First-principles data

1. Pd1 Rb2 S2 (No. 71), +0.5% uniaxial deformation along [100]: DFT (r2SCAN) maximum first-shell bond length around sulfur 2.394 Å, average Poisson strain -0.129 %
2. PbSnSSe (P2/m), -1.6% biaxial strain in the (010) plane: DFT (r2SCAN) maximum first-shell bond length around sulfur 3.029 Å, (010) out-of-plane strain 1.370 %
3. Ba2 Cu3 S5 (No. 65), +2% biaxial strain parallel to (001): DFT (PBEsol) maximum first-shell bond length around sulfur 2.457 Å, (001) out-of-plane strain -1.246 %
4. Ga3 S2 Se1 Te3 Tl3 (No. 1), at p = 3 GPa: rVV10 maximum first-shell bond length around sulfur 2.287 Å, volume change -14.44 %
5. indium monosulfide (No. 58), +1.6% biaxial strain parallel to (001): DFT (r2SCAN) maximum first-shell bond length around sulfur 2.556 Å, (001) out-of-plane strain -0.476 %
6. Au2 K1 Rb1 S1 Se1 (No. 38), -1% biaxial strain parallel to (001): DFT (r2SCAN) maximum first-shell bond length around sulfur 2.318 Å, (001) out-of-plane strain 0.681 %
7. S2 Sc3 Se2 (No. 12), +3% biaxial strain parallel to (001): DFT (r2SCAN) maximum first-shell bond length around sulfur 2.684 Å, (001) out-of-plane strain -1.377 %
8. Ga1 In1 S3 (No. 36), -2% uniaxial deformation along [100]: r2SCAN+D3(BJ) maximum first-shell bond length around sulfur 2.658 Å, average Poisson strain 0.642 %